Computed values

- Cu₃NbS₃Se (R3m), As(Se) defect, 1 in every 4 substituted: r2SCAN substitution energy E_sub 1.8 eV
- Mg₄Y₅Ag (P4/mmm), Hf(Y) defect (site 3 of 3), 1 in every 20 substituted: GAM (remark: doubtful: it includes the strain energy of another functional's geometry) substitution energy E_sub 1.2 eV